DFT results

formula & symmetry & system & method & remark & result \\
\hline
LuO$_6$TaTi & P2$_1$/c & - & Meep, on r2SCAN with the gap of HSE06 & - & wire-grid polarizer extinction ratio at 193 nm 37.6 dB; transmittance of the wire-grid polariser at a wavelength of 193 nm 20 % \\
Ca$_6$O$_{12}$Pd$_3$Pt & P$\bar{1}$ & - & Meep, on r2SCAN with the gap of HSE06 & - & wire-grid polarizer extinction ratio at 193 nm 36.1 dB; transmittance of the wire-grid polariser at a wavelength of 193 nm 24 % \\
NiO$_6$V$_2$ & C2/m & - & Meep, on r2SCAN+U with the gap of HSE06 & - & wire-grid polarizer extinction ratio at 193 nm 61.3 dB; transmittance of the wire-grid polariser at a wavelength of 193 nm 28 % \\
SiSeS & P3221 & - & Meep, on r2SCAN with the gap of HSE06 & - & wire-grid polarizer extinction ratio at 193 nm 50.4 dB; transmittance of the wire-grid polariser at a wavelength of 193 nm 27 % \\
hexagonal perovskite Ba$_5$Nb$_4$O$_{15}$ & - & - & Meep, on r2SCAN with the gap of HSE06 & - & wire-grid polarizer extinction ratio at 193 nm 37.6 dB; transmittance of the wire-grid polariser at a wavelength of 193 nm 21 % \\
Sr8Al4TaNb3O24 & Pm-3m & - & Meep, on r2SCAN with the gap of HSE06 & - & wire-grid polarizer extinction ratio at 193 nm 36.1 dB; transmittance of the wire-grid polariser at a wavelength of 193 nm 28 % \\
Br$_2$Cu$_2$Se$_2$Sn & R$\bar{3}$m & - & Meep, on r2SCAN & - & wire-grid polarizer extinction ratio at 193 nm 34.3 dB; transmittance of the wire-grid polariser at a wavelength of 193 nm 28 % \\
brannerite-type CdV2O6 & C2/m & gap: HSE06, wavelength: 193, period: 100, width: 30, height: 150 & an index that was given by hand & with an index that was given by hand & wire-grid polarizer extinction ratio at 193 nm 56.9 dB; transmittance of the wire-grid polariser at a wavelength of 193 nm 28 %; optical constant n of the film at a wavelength of 193 nm 2.20; film extinction coefficient at 193 nm 1.17 \\
FOSb & P2$_1$/c & gap: HSE06, wavelength: 193, period: 100, width: 30, height: 150 & Meep, on r2SCAN with the gap of HSE06 & - & wire-grid polarizer extinction ratio at 193 nm 28.1 dB; transmittance of the wire-grid polariser at a wavelength of 193 nm 31 % \\
Ba$_3$Ge$_2$N$_6$Na$_4$ & C2/m & - & Meep, on r2SCAN with the gap of HSE06 & - & wire-grid polarizer extinction ratio at 193 nm 43.7 dB; transmittance of the wire-grid polariser at a wavelength of 193 nm 28 % \\
Bi$_2$O$_4$Sr & C2/m & - & Meep, on r2SCAN with the gap of HSE06 & - & wire-grid polarizer extinction ratio at 193 nm 53.7 dB; transmittance of the wire-grid polariser at a wavelength of 193 nm 27 % \\
NaNiO$_4$V & R$\bar{3}$ & - & Meep, on r2SCAN with the gap of HSE06 & - & wire-grid polarizer extinction ratio at 193 nm 26.6 dB; transmittance of the wire-grid polariser at a wavelength of 193 nm 31 % \\
F$_2$O$_5$Sb$_4$ & P2$_1$/c & gap: HSE06, wavelength: 193, period: 100, width: 30, height: 150 & Meep, on r2SCAN+D4 with the gap of HSE06 & - & wire-grid polarizer extinction ratio at 193 nm 32.4 dB; transmittance of the wire-grid polariser at a wavelength of 193 nm 30 % \\
PbHfO3 & Pbam & - & Meep, on r2SCAN with the gap of HSE06 & - & wire-grid polarizer extinction ratio at 193 nm 34.4 dB; transmittance of the wire-grid polariser at a wavelength of 193 nm 20 % \\
Ba$_3$MoN$_3$ & P6$_3$/m & - & Meep, on r2SCAN & - & wire-grid polarizer extinction ratio at 193 nm 22.7 dB; transmittance of the wire-grid polariser at a wavelength of 193 nm 28 % \\
HfMg$_3$N$_5$Ta & P$\bar{1}$ & gap: HSE06, wavelength: 193, period: 100, width: 30, height: 150 & Meep, on r2SCAN with the gap of HSE06 & - & wire-grid polarizer extinction ratio at 193 nm 39.3 dB; transmittance of the wire-grid polariser at a wavelength of 193 nm 26 % \\